Simulation summary

| Crystal | Space group | Method | Result |
|---|---|---|---|
| TaVWMo | F$\bar{4}$3m, no. 216 | r2SCAN | states at Fermi level with spin-orbit coupling 0.86 per eV per atom |
| NiRhZn$_{6}$ | Fmmm, no. 69 | r2SCAN | width of hyperbolic range 0.00 eV; mean interband ε2 from 800 to 2500 nm 38 |
| YTi$_{2}$Al$_{5}$ | I4/mmm, no. 139 | r2SCAN | states at the Fermi level 0.46 per eV per atom |
| WRh$_{3}$ | P6$_{3}$/mmc, no. 194 | r2SCAN | shear modulus 148 GPa; Young's modulus 383 GPa; Poisson ratio 0.30; density 14.6 g/cm³; hydrostatic bulk modulus 312 GPa; universal anisotropy index 0.06 |
| ZrCoH$_{3}$ | Cmcm, no. 63 | r2SCAN | quadrupole coupling size (Co) 63.1 MHz; highest NQR line (Co) 13.3 MHz |
| BaPtBi$_{2}$ | Cmmm, no. 65 | r2SCAN+rVV10 | electrons per atom (filled shells, Bi 6p) 3.6; band centre from the Fermi level (filled shells, Bi 6p) -3.03 eV |
| La$_{4}$RhCu | P2$_{1}$/m, no. 11 | r2SCAN | bulk modulus 36 GPa |
| KHgPuS$_{3}$ | Cmcm, no. 63 | HSE06 | calculated least direct gap 1.92 eV |
| La2Ag2Sn | P4/mbm | r2SCAN | electrons per atom (filled shells, La 5d) 2.2; band centre from the Fermi level (filled shells, La 5d) -1.89 eV; electrons per atom (filled shells, La 4f) 0.2; band centre from the Fermi level (filled shells, La 4f) -1.55 eV; electrons per atom (filled shells, Ag 4d) 9.7; band centre from the Fermi level (filled shells, Ag 4d) -5.31 eV |
| Pb$_{2}$Mo(PO$_{4}$)(P$_{2}$O$_{7}$) | P2$_{1}$/c, no. 14 | r2SCAN+U | largest spin moment within a sphere 1.76 μB; best other order less best altermagnet -1.7 meV per magnetic atom |
| SrP$_{8}$N$_{14}$ | Cmcm, no. 63 | r2SCAN | hole mass (along b) 1.8 m_e; hole mass (along c) 4.7 m_e; hole mass (along a) 6.3 m_e |
| Rb2Y2UTe6 | C2/m | r2SCAN+rVV10 | hole mass (along b) 5.3 m_e; hole mass (at 4° from the normal to the bc plane) 9.2 m_e; hole mass (at 4° from c) 24 m_e |
| Rh5BeGa4 | P4/mmm | r2SCAN | mean Bader charge (Rh) -0.85 e; mean Bader charge (Be) 1.51 e; mean Bader charge (Ga) 0.69 e |
| Sc$_{2}$OBr$_{2}$ | C2/m, no. 12 | HSE06 | calculated least direct gap 0.75 eV |
| CaRu2C2 | Fddd | r2SCAN | unscreened plasma energy of free electrons 2.74 eV; least unscreened plasma energy over polarisations 2.21 eV; lowest plasmon 13.97 eV; sunlight absorbed by an opaque piece 52 %; daylight through a 10 nm film 22 %; width of hyperbolic range 0.00 eV |
| CuMnIn2Se4 | I-42m | r2SCAN+rVV10 | states at the Fermi level 0.43 per eV per atom |
| Ba$_{2}$CuZn | P6$_{3}$/mmc, no. 194 | r2SCAN+rVV10 | quadrupole coupling size (Cu) 26.2 MHz; highest NQR line (Cu) 13.1 MHz; field gradient Vzz (Zn) 5.37 ×10²¹ V/m²; field gradient's asymmetry (Zn) 0.00; quadrupole coupling size (Zn) 15.8 MHz; highest NQR line (Zn) 4.75 MHz |
| Zr$_{8}$Co$_{2}$C | C2/m, no. 12 | r2SCAN | absorption of a small sphere in water (400 to 700 nm) 14 μm²/μm³; absorption of a small sphere in water (700 to 1350 nm) 4.8 μm²/μm³ |
| CaVSi$_{4}$O$_{11}$ | Pna2$_{1}$, no. 33 | r2SCAN+U | mean Bader charge (Ca) 1.65 e; mean Bader charge (V) 2.12 e; mean Bader charge (Si) 3.34 e; mean Bader charge (O) -1.56 e |
| TiMoGaC | P$\bar{3}$m1, no. 164 | r2SCAN | formation energy -0.5 eV per atom |
| InGaSn$_{3}$ | P2$_{1}$/m, no. 11 | r2SCAN | field gradient Vzz (In) 1.58 ×10²¹ V/m²; field gradient's asymmetry (In) 0.87; quadrupole coupling size (In) 29.5 MHz; highest NQR line (In) 4.60 MHz; field gradient Vzz (Ga) -2.18 ×10²¹ V/m²; field gradient's asymmetry (Ga) 0.77 |
| LaNi$_{2}$RuB | P4/mmm, no. 123 | r2SCAN | nearest neighbours (Ni–B) 2.05 Å; nearest neighbours (Ru–B) 2.10 Å; nearest neighbours (La–Ru) 2.90 Å |
| LaCeS₂F₂ | P4mm | r2SCAN | formation energy -3.4 eV per atom |
| Pd$_{3}$Au$_{3}$Ga$_{2}$ | P$\bar{6}$2m, no. 189 | r2SCAN | quadrupole coupling size (Ga) 18.4 MHz; highest NQR line (Ga) 9.21 MHz |